DFT results

crystal, space group, case, functional, remark, result
amorphous indium gallium zinc oxide with an atomic ratio of In:Ga:Zn = 3:1:2, -, "In atom (bonded to 6 O at 2.11 to 2.26 Å), melt-quench model no. 7, without defects", HSE06 on r²SCAN geometries, "such values missed their lab check, which had only other elements; a learned potential made the glass", quadrupole coupling C_Q of ¹¹⁵In 168 MHz
Hf0.5Zr0.5O2 (Pca2₁) doped with Ce at 9.38% of the cation sublattice, -, "unstressed, a single quasi-random Zr15Hf14Ce3O64 supercell, uniform P reversal in which polar and spacer layers trade places", r²SCAN+rVV10, this method missed its lab check; another path to the same state is lower; real films switch at far lower fields, intrinsic coercive field from the path's steepest slope (forward) 14.3 MV/cm; intrinsic coercive field from the path's steepest slope (backward) 14.3 MV/cm
amorphous TiO2, -, "reaction Ti-O + H2 → Ti-H + H-O of one molecule with one Ti-O bond, at one 1.83 Å bond picked for a low transition state, with the attacked Ti bonded to 6 O, and the leaving O to 2 Ti at an angle of 146° to the bond", r²SCAN+rVV10, a learned potential made the glass; other bonds change too; reducing the cations instead may be far more favourable; the attacked bond doesn't fully break; a higher saddle may lie on the way, zero-point correction to the transition-state energy (relative to the free gas and the empty glass) 0.11 eV
"Sc–Cr pair (neutral atoms, isolated)", -, "lowest state identified, atoms colliding head-on, vs. initial relative kinetic energy", scalar-relativistic r²SCAN, not checked against measurements, distance of closest approach (at 1 eV) 1.622 Å; distance of closest approach (at 3 eV) 1.508 Å; distance of closest approach (at 10 eV) 1.337 Å; distance of closest approach (at 30 eV) 1.139 Å; distance of closest approach (at 100 eV) 0.901 Å; distance of closest approach (at 300 eV) 0.692 Å
gaseous Hf(OEt)3, -, name: triethoxohafnium, PBE0-D3(BJ)//ωB97X-D3(BJ), not checked against measurements, vertical ionization energy 6.15 eV; adiabatic ionization energy 5.81 eV; vertical electron affinity 0.23 eV; adiabatic electron affinity 0.27 eV; anion vertical detachment energy 0.32 eV
reaction Pt(PF3)4(g) + SiH3CH3(g) → PtSi(s) + 4 PF3(g) + H2(g) + CH4(g), -, -, ωB97M-V with measured sublimation enthalpies and rev-vdW-DF2's formation energy of the solid, this method missed its lab check, reaction enthalpy at 298 K -0.24 eV
the gas-phase reaction BiH2(OEt) → BiH3 + MeCHO, -, -, ωB97M(2)//PBE0-D3(BJ), not checked against measurements, activation enthalpy at 298 K (one step) 206.4 kJ/mol
the gas-phase dissociation WF3(NH2) → WF2(NH2) + F, -, -, B2GP-PLYP-D3(BJ)//ωB97X-D3(BJ), not checked against measurements; a ground state's spin is unsure, bond dissociation energy at 0 K 5.21 eV
the gas-phase oxidative addition RhCl(CO)2 + Si2H6 → Rh(SiH3)2Cl(CO)2, -, -, transition-state theory with Eckart tunneling on ωB97M-V//ωB97X-D3(BJ), "this method missed its lab check on rates; in ωB97M-V at 300 °C it's limited by collisions, so only an upper bound; overstated, as the saddle lies below the reactants; may be far slower at low pressure", "log10 of the rate constant in cm³ molecule⁻¹ s⁻¹ (100 °C, high-pressure limit) -9.5; log10 of the rate constant in cm³ molecule⁻¹ s⁻¹ (200 °C, high-pressure limit) -9.4; log10 of the rate constant in cm³ molecule⁻¹ s⁻¹ (300 °C, high-pressure limit) -9.5; log10 of the rate constant in cm³ molecule⁻¹ s⁻¹ (400 °C, high-pressure limit) -9.7"
"methylated a-SiO2 representing SiOCH, with surface densities of 2.8 nm⁻² for Si-CH3 and 1.4 nm⁻² for OH", -, "tetrakis(dimethylamido)hafnium adsorbed on a full inhibitor layer of butylphosphonic acid (bound by BuPO3H2 + OH* → PC4H10O3* + H2O; 0.7 per nm²), 1.45 nm² surface unit cell", ωB97M-V//r²SCAN+rVV10, not checked against measurements; one patch of a glass that a learned potential made; the slab may have a lower form, molecular adsorption energy (negative if bound) -0.88 eV
"thermal ALD of Mo on Mo(321) from MoCl4, then O2, then H2", -, "doses: 10 Pa for 2 s then 100 Pa for 10 s then 100 Pa for 10 s, with 5 s purges", a mean-field microkinetic model on rev-vdW-DF2 (worse than guessing on published processes), "this model missed its lab check; every site acts as a step edge in the model; saturation is unsure, as dense layers rebuild the surface; no growth of Mo; that may be false, as this functional puts deposition too far uphill", net Mo growth per cycle (300 °C) 0.00 atoms/nm²; net Mo growth per cycle (400 °C) -0.030 atoms/nm²
Rh, Fm-3m, "randomly located oxygen interstitial defects (O_i), 5.8 defects per 100 lattice sites", r²SCAN on PBEsol geometries, -, density of states at the Fermi level 1.2 states/(eV atom)
bare C54-TiSi2(001) slab, -, "reaction C3H9Si* + H2O → C3H10OSi + H* at a full inhibitor layer of (dimethylamino)trimethylsilane (bound by SiMe3(NMe2) → SiC3H9* + C2H6N*; 1.3 per nm²), in-plane cell area 1.57 nm², pressure of the gas 10 Pa", transition-state theory on optB88-vdW//r²SCAN+rVV10, r2SCAN+rVV10 missed its lab check on layers' densities and losses; a higher saddle may lie on the way; the slab has a lower form, "log10 of the net rate per site in s⁻¹, ignoring competing reactions (150 °C) 3.1; log10 of the net rate per site in s⁻¹, ignoring competing reactions (250 °C) 2.6; log10 of the net rate per site in s⁻¹, ignoring competing reactions (350 °C) 2.3; log10 of the net rate per site in s⁻¹, ignoring competing reactions (450 °C) 2.1"
amorphous Al2O3/amorphous InGaZnO4 heterostructure, -, O atom (bonded to 1 Zn at 1.93 Å and 3 In at 2.15 to 2.21 Å; 2.5 Å from the defect's centre; 3.1 Å into the amorphous InGaZnO4 from the interface) at an O vacancy with added NH (charge 0; 1.2 Å into the amorphous InGaZnO4 from the interface) in a stack, r²SCAN ΔSCF on HSE06 geometries, atoms' shifts narrowly missed their lab check; one small model of the interface, core-level O 1s binding-energy shift (relative to the same atom without the defect) -0.13 eV
H-terminated Si0.5Ge0.5(100)-(2×1) with one H per dimer atom, -, "etch step (*Ge)(*GeH)(*Si)SiF + HF(g) → (*GeH)(*Si)SiF2 + *GeH (HF breaking the Si-Ge back bond), Si site with initial bond lengths Si–F 1.61 Å, Si–Si 2.36 Å, Si–Ge 2.39 and 2.46 Å, cleavage of the 2.39 Å bond, 1.22 nm² surface cell", transition-state theory on HSE06-D3(BJ)//r²SCAN+rVV10 with a ωB97M-V cluster correction, r2SCAN+rVV10 missed its lab check on barriers; one random arrangement of the alloy, "log10 of the rate of crossing the barrier in s⁻¹ (from the gas at 1 Torr, per free site, 25 °C) -18.0; log10 of the rate of crossing the barrier in s⁻¹ (from the gas at 1 Torr, per free site, 250 °C) -9.0; log10 of the rate of crossing the barrier in s⁻¹ (from the gas at 1 Torr, per free site, 600 °C) -4.1; log10 of the rate constant of crossing the barrier in s⁻¹ (from the adsorbed state, 25 °C) -13.7; log10 of the rate constant of crossing the barrier in s⁻¹ (from the adsorbed state, 250 °C) -2.6; log10 of the rate constant of crossing the barrier in s⁻¹ (from the adsorbed state, 600 °C) 3.3"
gas-phase dissociative electron attachment e⁻ + Me2C=CH2 → CH3C(CH2)2 + H⁻, -, parent molecule: isobutene, B2GP-PLYP-D3(BJ)//ωB97X-D3(BJ), not checked against measurements, thermochemical threshold energy at 0 K 3.21 eV